DFT results

| Crystal | Symmetry | System | Method | Remark | Substitutional energy [eV] |
|---|---|---|---|---|---|
| Cd7ZnTe8 | P3m1 | Cl substituting for Te (site 3 of 8), 1 in 24 | DFT-r2SCAN | - | 0.44 |
| Ba2Ti5O9 | P4/mmm | La substituting for Ba, 1 in 4 | MS0 | doubtful: it includes the strain energy of another functional's geometry | -0.78 |